Calculated properties

Crystal  Case  Functional  Shortest bond from the adsorbed Ga to the surface's Ge [Å]  Shortest bond from the adsorbed Ga to the surface's Si [Å]  Hirshfeld charge of the adsorbed Ga atom [e]  Hirshfeld charge of the adsorbed C atom [e]
clean Si(001)-2×1, with its top layer of Ge  reaction GaCH3(g) → GaCH3* (adsorption of a growth species), 2.36 nm² cell  r2SCAN+rVV10  2.45  2.89  0.27  -0.22